DFT results

Formula	Space group	Functional	Smallest interatomic separation [angstrom]
MnSb4	C2/m	DFT (PBE)	2.610
monoclinic AlPO4	P21	DFT (PBEsol)	1.527
Sc2S3	C2/m	DFT (PBEsol)	2.538
monoclinic Re2SiGe	P21	DFT (PBE)	2.418
O'3-NaNiO2	C2/m	DFT (PBEsol)	1.897
monoclinic CsRbLu2Se4	C2/m	DFT (PBE)	2.849
monoclinic CsRbGa2S4	C2	DFT (PBE)	2.324
CoPd3Ni2	C2/m	DFT-LDA	2.543
monoclinic Cd4S3Se	Cm	DFT (PBE)	2.558
monoclinic MgZn2S3	Cc	DFT-LDA	2.295
monoclinic Co3Ni2	C2/m	DFT (PBEsol)	2.424
monoclinic KO3Cl	P21/m	r2SCAN meta-GGA	1.489